According to r2SCAN with semicore states, an O atom (bonded to 1 In and 3 Zn at 1.91 to 2.35 Å) in amorphous InZnO_x (In/Zn = 1/2) (non-defective cell, melt-quench realization 4) (remark: such values missed their lab check; a learned potential made the glass) has a ¹⁷O quadrupole coupling constant (C_Q) of 4.85 MHz. At the HSE06 on r2SCAN geometries level, an O atom (bonded to 2 In and 2 Ga; 3.48 Å from the defect) at interstitial H (charge -1; as a hydroxyl; nearest metals Ga at 2.3 Å, Ga at 2.5 Å, Ga at 2.5 Å, Ga at 2.9 Å and In at 3.3 Å) in amorphous In-Ga-Zn-O (In:Ga:Zn = 1:4:1) (remark: such values missed their lab check; a learned potential made the glass; metals trap two of the electrons, and in HSE06 such forms are almost never as stable as charge +1; includes a lasting rearrangement of the glass) shows a ¹⁷O quadrupole coupling constant (C_Q) of 4.58 MHz. At the LAK on r2SCAN geometries level, an O atom (bonded to 3 In and 1 Zn; 2.99 Å from the defect) at an O vacancy (charge +2; the missing O was bonded to 3 In; nearest metals In at 2.3 Å, In at 2.5 Å, In at 3.0 Å, In at 3.6 Å and In at 3.7 Å) in amorphous InZnO_x (In/Zn = 5/1) (remark: such values missed their lab check; a learned potential made the glass; includes a lasting rearrangement of the glass; the sign means little, as η is near 1) shows a ¹⁷O quadrupole coupling constant (C_Q) of 2.60 MHz. According to LAK on r2SCAN geometries, an O atom (bonded to 2 Ga and 2 Zn at 1.89 to 2.28 Å) (the higher in coupling of 2 such) in amorphous Ga-Zn oxide (Ga:Zn = 1:1) (defect-free, quenched sample 4) (remark: such values missed their lab check; a learned potential made the glass) has a ¹⁷O quadrupole coupling constant (C_Q) of 3.95 MHz. At the LAK on r2SCAN geometries level, an O atom (bonded to 2 In, 1 Ga and 1 Zn; 2.88 Å from the defect) at an O vacancy holding one H (charge -1; as H on metal; the missing O was bonded to 2 In and 2 Zn; nearest metals In at 2.0 Å, Zn at 2.0 Å, In at 2.1 Å, Zn at 2.3 Å and Ga at 3.4 Å) in amorphous In-Ga-Zn-O (In:Ga:Zn = 2:1:2) (remark: such values missed their lab check; a learned potential made the glass; it may ionize in a larger cell; metals trap two of the electrons, and in HSE06 such forms are almost never as stable as charge +1) shows a ¹⁷O quadrupole coupling constant (C_Q) of 2.82 MHz. According to HSE06 on r2SCAN geometries, an O atom (bonded to 1 Ga and 3 Zn; 3.20 Å from the defect) at interstitial H (charge -1; as a hydroxyl; nearest metals Zn at 2.4 Å, Zn at 2.4 Å, Zn at 2.7 Å, Zn at 2.9 Å and Ga at 3.3 Å) in amorphous GaZnO_x (Ga/Zn = 1/2) (remark: such values missed their lab check; a learned potential made the glass; metals trap two of the electrons, and in HSE06 such forms are almost never as stable as charge +1; includes a lasting rearrangement of the glass) has a ¹⁷O quadrupole coupling constant (C_Q) of 3.05 MHz. According to LAK on r2SCAN geometries, an O atom (bonded to 3 Ga; 3.74 Å from the defect) at an O vacancy (charge 0; the missing O was bonded to 2 Ga and 1 Zn; nearest metals Ga at 1.6 Å, Zn at 1.8 Å, Ga at 2.3 Å, Ga at 2.5 Å and Zn at 3.4 Å) in amorphous GaZnO_x (Ga/Zn = 2/1) (remark: such values missed their lab check; a learned potential made the glass) has a ¹⁷O quadrupole coupling constant (C_Q) of 5.41 MHz. At the LAK on r2SCAN geometries level, an O atom (bonded to 1 Ga and 2 Zn; 3.01 Å from the defect) at an O vacancy holding one H (charge +1; as H on metal; the missing O was bonded to 1 Ga and 3 Zn; nearest metals Zn at 1.7 Å, Zn at 2.1 Å, Zn at 2.2 Å, Ga at 3.0 Å and Zn at 3.4 Å) in amorphous GaZnO_x (Ga/Zn = 1/5) (remark: such values missed their lab check; a learned potential made the glass) shows a ¹⁷O quadrupole coupling constant (C_Q) of -4.42 MHz. According to r2SCAN, an O atom (bonded to 1 In, 1 Ga and 1 Zn; 3.54 Å from the defect) at interstitial H (charge -1; as a hydroxyl; nearest metals Zn at 2.2 Å, In at 2.4 Å, Zn at 2.4 Å, Zn at 2.7 Å and Zn at 3.0 Å) in amorphous In-Ga-Zn-O (In:Ga:Zn = 1:1:2) (remark: such values missed their lab check; a learned potential made the glass; it may ionize in a larger cell; metals trap two of the electrons, and in HSE06 such forms are almost never as stable as charge +1) has a ¹⁷O quadrupole coupling constant (C_Q) of 4.36 MHz and a quadrupolar asymmetry parameter ηQ of 0.66. At the HSE06 on r2SCAN geometries level, an O atom (bonded to 3 In; 3.62 Å from the defect) at interstitial H (charge +1; as a hydroxyl; nearest metals In at 2.5 Å, In at 2.6 Å, Ga at 2.6 Å, Zn at 2.7 Å and In at 2.7 Å) in amorphous In-Ga-Zn-O (In:Ga:Zn = 2:1:3) (remark: such values missed their lab check; a learned potential made the glass) shows a ¹⁷O quadrupole coupling constant (C_Q) of 5.67 MHz. At the HSE06 on r2SCAN geometries level, an O atom (bonded to 4 In; 3.19 Å from the defect) at an O vacancy holding one H (charge +1; as H on metal; the missing O was bonded to 3 In; nearest metals In at 2.2 Å, In at 2.5 Å, In at 2.6 Å, In at 2.8 Å and Ga at 3.0 Å) in amorphous InGaO_x (In/Ga = 3/1) (remark: such values missed their lab check; a learned potential made the glass) shows a ¹⁷O quadrupole coupling constant (C_Q) of 3.07 MHz. According to LAK on r2SCAN geometries, an O atom (bonded to 1 In, 1 Ga and 2 Zn at 1.94 to 2.11 Å) in amorphous In-Ga-Zn-O (In:Ga:Zn = 4:1:1) (non-defective cell, melt-quench realization 6) (remark: such values missed their lab check; a learned potential made the glass; the sign means little, as η is near 1) has a ¹⁷O quadrupole coupling constant (C_Q) of 1.49 MHz. According to LAK on r2SCAN geometries, an O atom (bonded to 2 Ga and 1 Zn; 2.89 Å from the defect) at an O vacancy (charge +2; the missing O was bonded to 3 Ga; nearest metals Ga at 2.0 Å, Ga at 2.1 Å, Ga at 2.7 Å, Ga at 2.9 Å and Ga at 3.3 Å) in amorphous GaZnO_x (Ga/Zn = 5/1) (remark: such values missed their lab check; a learned potential made the glass; includes a lasting rearrangement of the glass) has a ¹⁷O quadrupole coupling constant (C_Q) of 5.67 MHz. According to LAK on r2SCAN geometries, an O atom (bonded to 2 In and 1 Ga at 1.86 to 2.18 Å) in amorphous InGaO_x (In/Ga = 1/1) (non-defective cell, melt-quench realization 8) (remark: such values missed their lab check; a learned potential made the glass) has a ¹⁷O quadrupole coupling constant (C_Q) of 5.02 MHz. At the LAK on r2SCAN geometries level, an O atom (bonded to 1 In and 2 Zn; 3.65 Å from the defect) at an O vacancy (charge 0; the missing O was bonded to 3 In and 1 Zn; nearest metals Zn at 1.8 Å, In at 1.8 Å, In at 2.5 Å, In at 2.7 Å and Zn at 3.8 Å) in amorphous InZnO_x (In/Zn = 2/1) (remark: such values missed their lab check; a learned potential made the glass) shows a ¹⁷O quadrupole coupling constant (C_Q) of 3.28 MHz. At the r2SCAN level, an O atom (bonded to 1 In, 2 Ga and 1 Zn; 3.44 Å from the defect) at an O vacancy with one H 3.1 Å away (charge -1; as H on metal; the missing O was bonded to 1 Ga and 2 Zn; the metals nearest to the vacant site are Zn at 1.6 Å, Ga at 1.6 Å, Zn at 2.2 Å, Zn at 2.6 Å and In at 3.3 Å) in amorphous In-Ga-Zn-O (In:Ga:Zn = 2:1:1) (remark: such values missed their lab check; a learned potential made the glass; the structure isn't a minimum in HSE06; it may ionize in a larger cell; metals trap two of the electrons, and in HSE06 such forms are almost never as stable as charge +1; the sign means little, as η is near 1) shows a ¹⁷O quadrupole coupling constant (C_Q) of 3.73 MHz and a quadrupolar asymmetry parameter ηQ of 0.93.